Simulation summary

crystal & case & method & remark & Sc(film)–Ta(electrode) contacts per unit interface area [per nm²] & minimum d(Sc–Ta) across the interface (film Sc, electrode Ta) [Å] & ⟨d⟩ of Sc(film)–Ta(electrode) contacts [Å] \\
\hline
short-circuited TaC(111)/wz-Ga$_{0.67}$Sc$_{0.33}$N(0001)/TaC(111) heterostructure with each electrode terminated by its C plane & rock-salt TaC strained to fit a film 8 cation layers thick, ordered alloy with the less common cation in zigzag chains, sharp interfaces, single domain, polarized away from the interface in question & r2SCAN+rVV10 & not checked against measurements & 10.6 & 3.27 & 3.28 \\